With LDA, we obtain for tellurium on the bromine site (site 3 of 6) in RbGaBr₆ [P1] (1-in-18 replacement) a M_tot per cell of 1 Bohr magnetons and a largest atomic spin magnetic moment of 0.345 Bohr magnetons.
Calculations on CrRh₂Te₄ (110) [C2/m] (7.5 Å thick film) with HSE06 yield a calculated band-gap energy of 0.00 eV.
Calculations on a (110) film of LaYAgCu (about 8 Å thick) with r2SCAN yield an E_vac − EF of 3.04 eV.
Calculations on Cs₄SrCaMg₂Bi₄ [I4̄2m] with HSEsol yield a hole effective mass (harmonic mean over directions) of 0.704 m_0.
With HSE06, we obtain for the (100) surface of Ag2Cu5 [I4/mmm] (6.9 Å film) (remark: doubtful) a DOS near EF (about ±0.2 eV) of 0.239 states/eV per atom.
Calculations on neutral hydrogen at an interstitial site in LaZnSi [I4₁md] (30-atom host supercell) with PBEsol yield a DOS near EF (about ±0.4 eV) of 0.574 states/eV per atom.
With r2SCAN, we obtain for Zr₂InAl [I4/mmm] an E_form of -0.45 eV per atom.
With LAK, we obtain for Co₂Pt₃Ni [P4/mmm] a DOS near EF (about ±0.4 eV) of 0.794 states/eV per atom, a spin polarization near EF of -65.86 % and a largest atomic spin magnetic moment of 2.244 Bohr magnetons.
Calculations on phosphorus on the sulfur site (site 2 of 4) in Mg₂Cd₃S₄Se [Imm2] (1-in-20 replacement) with vdW-DF-cx yield a M_tot per cell of 1 Bohr magnetons and a largest atomic spin magnetic moment of 0.456 Bohr magnetons.
Calculations on a neutral Ti vacancy in Y2TiNbSi2 [P-4m2] (24-atom cell) with HSE06 yield a DOS near EF (about ±0.4 eV) of 0.508 states/eV per atom and a largest atomic spin magnetic moment of 1.050 Bohr magnetons.
Calculations on a neutral arsenic vacancy in Ga₅AlP₄As₂ [Cm] (36-atom host supercell) with HSE06 yield a calculated largest energy gap near the Fermi level of 0.975 eV and a calculated gap between the highest occupied and lowest unoccupied levels of 0.000 eV.
With PBEsol, we obtain for Y₂ScAlO₆ [R3̄] an εs of 25.5.
With HISS, we obtain for FeCo₄Ni₈ (100) [C2/m] (11.6 Å thick film) (remark: doubtful: it includes the strain energy of another functional's geometry) a surface energy of 1.15 J/m².
With HISS, we obtain for Cu₂Al [I4₁/amd] a DOS near EF (about ±0.4 eV) of 0.183 states/eV per atom.
Calculations on Cu₄Zn₂Si₂TeSe₇ [P1] with r2SCAN yield an E_form of -0.44 eV per atom.
Calculations on a neutral oxygen vacancy (site 1 of 4) in SrGa₂B₂O₇ [Cmcm] (relative to the pure elements, supercell of 48 atoms) with PBEsol+D3(BJ) (remark: doubtful: it includes the strain energy of another functional's geometry) yield a formation enthalpy of 5.63 eV.